DFT results

rutile HfO2 in P42/mnm, at 9 GPa | vdW-DF-cx (remark: doubtful: it includes the strain energy of another functional's geometry) | enthalpy relative to the fluorite structure: 112.4 meV/atom